Simulation summary

r2SCAN meta-GGA gives barium zinc oxide (space group Pnma) (spin-restricted) a computed band gap of 2.73 eV.
DD-r²SCANH with spin-orbit coupling gives HMoNbO6 (space group P21) a computed band gap of 3.88 eV.
r2SCAN meta-GGA gives NPd4Tc2 (space group R-3m) a computed band gap of 0.00 eV.
DD-r²SCANH predicts that Si2B3O4N3 (space group P1) has a computed band gap of 7.24 eV.